Simulation summary

Q: What does DFT-r2SCAN give for Ti3Re/amorphous Al2O3 (remark: a learned potential made the glass)?
A: The work function Φ of the detached electrode is 3.443 eV and the unrelaxed work of adhesion is 3.400 J m⁻².

Task: estimate the DFT-r2SCAN result for CaRu/amorphous HfO2 (remark: a learned potential made the glass).
Answer: work function Φ of the detached electrode 2.786 eV and unrelaxed work of adhesion 2.548 J m⁻²

Q: What does DFT-r2SCAN give for Zr3Mn/amorphous HfO2 (remark: a learned potential made the glass)?
A: The work function Φ of the detached electrode is 3.357 eV and the unrelaxed work of adhesion is 3.763 J m⁻².

Task: estimate the DFT-r2SCAN result for Ir3Au on amorphous HfO2 (remark: a learned potential made the glass).
Answer: work function Φ of the detached electrode 4.994 eV and unrelaxed work of adhesion 1.011 J m⁻²

Q: What does DFT-r2SCAN give for BeSr/amorphous Al2O3 (remark: a learned potential made the glass)?
A: The work function Φ of the detached electrode is 2.627 eV and the unrelaxed work of adhesion is 2.469 J m⁻².

Q: What does DFT-r2SCAN give for crystalline Pd3Ru/amorphous Al2O3, interfacial oxygen 4.5 nm⁻² (remark: a learned potential made the glass)?
A: The work function Φ of the detached electrode is 6.066 eV and the unrelaxed work of adhesion is 1.832 J m⁻².

Task: estimate the DFT-r2SCAN result for Al3Sb/amorphous HfO2 (remark: a learned potential made the glass).
Answer: work function Φ of the detached electrode 4.261 eV and unrelaxed work of adhesion 1.958 J m⁻²

Task: estimate the DFT-r2SCAN result for Ni3Ru/amorphous HfSiO4 (remark: a learned potential made the glass).
Answer: work function Φ of the detached electrode 4.443 eV and unrelaxed work of adhesion 1.141 J m⁻²